Computed values

## scandium indium oxide (ScInO3) (R-3, no. 148)
LDA results
calculated band gap Eg: 3.39 eV

## ThSiO4 (I41/amd), (110) surface, 10.1 Å film
SevenNet-0 (machine-learned potential) results
surface energy per unit area: 1.11 J/m²